{"formula": "YMgSn2", "sg": "I-42m", "xc": "r²SCAN", "bulk elastic modulus [GPa]": 63}
{"formula": "BeCdS2", "sg": "Pna21", "xc": "r²SCAN", "G [GPa]": 35, "elastic modulus [GPa]": 90}
{"formula": "rhombohedral Ti2O3(0001) on a cubic CdSe(110) substrate, lattice match 2", "xc": "r2SCAN+rVV10", "remark": "this method failed a lab check: work of separation", "interfacial work of separation [J/m²]": 1.33}
{"formula": "Y0.5La0.5ScO3/NaNbO3 heterojunction grown on NaNbO3(001)", "xc": "a dielectric-dependent hybrid + SOC", "remark": "this method failed a lab check: barrier for electrons", "conduction band discontinuity ΔE_c (positive if higher in the second layer) [eV]": -3.19}
{"formula": "cubic Sc4C3(100)/monoclinic TaON(100)", "xc": "r2SCAN+rVV10 with HSE06 band edges", "valence band discontinuity ΔE_v (positive if higher in the film) [eV]": 3.35, "conduction band discontinuity ΔE_c (positive if higher in the film) [eV]": 1.24}
{"formula": "Pm-3m ScPt3(110) on F-43m BP(110)", "xc": "r2SCAN+rVV10", "minimum interfacial distance [Å]": 2.11, "interface dipole [eV]": -0.650}
{"formula": "Cmce BaB2Se6(001) on Fd-3m Si(111), fit 4", "xc": "r2SCAN+rVV10", "minimum interfacial distance [Å]": 2.28}
{"formula": "Ga2InN3", "sg": "Cmc21", "xc": "r2SCAN+rVV10", "total magnetic moment per atom [μ_B/atom]": 0.00}
{"formula": "tetragonal PbTiO3(100)/orthorhombic CaZrO3(010)", "xc": "r2SCAN+rVV10 with HSE06 band edges", "valence band discontinuity ΔE_v (positive if higher in the film) [eV]": 1.32, "conduction band discontinuity ΔE_c (positive if higher in the film) [eV]": -1.46}
{"formula": "Fm-3m HfN(100) on Fm-3m TiC(100)", "xc": "r2SCAN+rVV10", "interfacial work of separation [J/m²]": 4.72, "minimum interfacial distance [Å]": 2.18, "contact potential difference Φ(film) − Φ(substrate) [eV]": -2.14}
{"formula": "zinc-blende ZnTe(110) on a tetragonal HfO2(100) substrate", "xc": "r2SCAN+rVV10", "interfacial work of separation [J/m²]": 0.621, "minimum interfacial distance [Å]": 1.96, "interface dipole [eV]": 1.09}
{"formula": "F-43m AlSb(111)A on R-3m Sb2Te3(0001), fit 2", "xc": "r2SCAN+rVV10", "interfacial work of separation [J/m²]": 0.492, "minimum interfacial distance [Å]": 2.81, "interface dipole [eV]": 0.110}
{"formula": "bcc Li(110) on a hexagonal Mg(0001) substrate", "xc": "r2SCAN+rVV10", "interfacial work of separation [J/m²]": 1.17, "minimum interfacial distance [Å]": 2.79, "contact potential difference Φ(film) − Φ(substrate) [eV]": -0.601}
{"formula": "P-3m1 Ag2BaS2(0001) on Pbca HfO2(010)", "xc": "r2SCAN+rVV10 with HSE06 band edges", "valence band discontinuity ΔE_v (positive if higher in the film) [eV]": 2.75, "conduction band discontinuity ΔE_c (positive if higher in the film) [eV]": -1.28}
{"formula": "rhombohedral TlBiTe2(0001) on a rhombohedral Al2O3(0001) substrate", "xc": "r2SCAN+rVV10", "interfacial work of separation [J/m²]": 0.720, "minimum interfacial distance [Å]": 2.54, "interface dipole [eV]": -1.13}
{"formula": "bcc Ta(100) on chalcopyrite AgGaTe2(101)", "xc": "r2SCAN+rVV10 with HSE06 band edges", "remark": "this method failed a lab check: a barrier's change between two metals on one substrate", "barrier height Φ_Bn [eV]": 0.698, "barrier height Φ_Bp [eV]": 0.361}
{"formula": "Cr on top of InAlAs2(110)", "xc": "r²SCAN", "specific interface energy γ_i [J/m²]": 1.49}
{"formula": "GaN/Al0.75In0.25N heterojunction grown on GaN(0001)", "xc": "HSE06 + SOC", "theoretical band gap E_g of the first layer [eV]": 3.22}
{"formula": "Al3InSb4", "sg": "P-43m", "xc": "r2SCAN+rVV10", "total magnetic moment per atom [μ_B/atom]": 0.00}
{"formula": "GaP0.625As0.375/GaAs heterojunction grown on GaAs(001)", "xc": "HSE06 + SOC", "conduction band discontinuity ΔE_c (positive if higher in the second layer) [eV]": -0.216, "valence band discontinuity ΔE_v (positive if higher in the first layer) [eV]": -0.161, "theoretical band gap E_g of the first layer [eV]": 1.68, "theoretical band gap E_g of the second layer [eV]": 1.30}
{"formula": "hexagonal Dy(0001) on a rutile RuO2(110) substrate", "xc": "r2SCAN+rVV10", "interfacial work of separation [J/m²]": 5.69, "minimum interfacial distance [Å]": 2.11, "contact potential difference Φ(film) − Φ(substrate) [eV]": -2.11}
{"formula": "P6/mmm YSi2(10-11) on P-3m1 CaMg2As2(0001)", "xc": "r2SCAN+rVV10", "remark": "this method failed a lab check: work of separation", "interfacial work of separation [J/m²]": 0.950}
{"formula": "rutile-type SnO2(110)–Pt(001) interface", "xc": "r2SCAN+rVV10", "remark": "this method failed a lab check: a work of adhesion's change between two substrates", "interfacial work of separation [J/m²]": 1.70, "W_ad (capped at 2γ_metal) [J/m²]": 1.70, "contact angle (CA) [deg]": 109}
{"formula": "rock-salt LiH(100) on a cubic Si(110) substrate, lattice match 4", "xc": "r2SCAN+rVV10", "interfacial work of separation [J/m²]": 0.767, "minimum interfacial distance [Å]": 1.54, "interface dipole [eV]": -1.63}
{"formula": "Chevrel-phase Mo3Te4(11-20) on an orthorhombic Sb2Se3(100) substrate", "xc": "r2SCAN+rVV10", "remark": "this method failed a lab check: work of separation", "interfacial work of separation [J/m²]": 0.186}
{"formula": "MAX-phase Zr2InN(0001) on a rhombohedral Al2O3(0001) substrate", "xc": "r2SCAN+rVV10", "minimum interfacial distance [Å]": 2.54, "interface dipole [eV]": 1.39}
{"formula": "perovskite LaLuO3(100)/tetragonal Si3Ge(210) [diamond structure (310)]", "xc": "r2SCAN+rVV10 with HSE06 band edges", "valence band discontinuity ΔE_v (positive if higher in the film) [eV]": -4.01, "conduction band discontinuity ΔE_c (positive if higher in the film) [eV]": 1.72}
{"formula": "rock-salt NaI(110) on a cubic HfO2(110) substrate, lattice match 2", "xc": "r2SCAN+rVV10", "interfacial work of separation [J/m²]": 0.722, "minimum interfacial distance [Å]": 2.25, "interface dipole [eV]": 0.881}
{"formula": "orthorhombic BeSiN2(100)/monoclinic Ga2O3(100)", "xc": "r2SCAN+rVV10 with HSE06 band edges", "valence band discontinuity ΔE_v (positive if higher in the film) [eV]": 1.32, "conduction band discontinuity ΔE_c (positive if higher in the film) [eV]": 3.66}
{"formula": "cubic Co2MnSi(110) on perovskite YScO3(100)", "xc": "r2SCAN+rVV10 with HSE06 band edges", "remark": "this method failed a lab check: a barrier's change between two metals on one substrate", "barrier height Φ_Bn [eV]": 2.77, "barrier height Φ_Bp [eV]": 3.53}
{"formula": "CsCl-type TbZn(111) on a cubic CoSi2(111) substrate", "xc": "r2SCAN+rVV10", "interfacial work of separation [J/m²]": 2.97, "minimum interfacial distance [Å]": 2.39, "contact potential difference Φ(film) − Φ(substrate) [eV]": -1.44}
{"formula": "Sr3Ga2O6", "sg": "I4/mmm", "xc": "an estimate of the branch point (r2SCAN)", "E_CNL − E_V [eV]": 2.22}